Al7Ni5Ca in Imm2, No. 44, V_Al^0 center (next to 8 Al, 1 Ca and 5 Ni), pure-element reservoirs, 26-atom supercell; LDA (remark: doubtful: it includes the strain energy of another functional's geometry); ΔEf: 2.45 eV